Simulation summary

formula, symmetry, system, theory, Néel temperature TN from a fit to the energies of magnetic orderings [K], measured
FeF3, "R32, rhombohedral", transition: Néel, "r2SCAN+U fit to orders, Monte Carlo", 342, FeF3 (R-3c): Néel temperature = 365 K (approximate)